When Zn substituting for Mg in MgNi2Cu3 in P6/mmm (1 in 6) is calculated with HSE06 hybrid DFT, the density of states within about 0.4 eV of the Fermi level is 0.313 states/eV per atom. When Co substituting for Si in Y5Si3 in P63/mcm (1 in 12) is calculated with DFT (PBEsol), the density of states within about 0.4 eV of the Fermi level is 0.748 states/eV per atom. We ran MS1 on scandium on the niobium site (ScNb) in Nb2Zn3Ga in #166 (site fraction 1/8) and found that its density of states within about 0.4 eV of the Fermi level is 0.474 states/eV per atom. When LaTa2Si2C in #123 is calculated with DFT (PBEsol), the density of states within about 0.4 eV of the Fermi level is 0.525 states/eV per atom.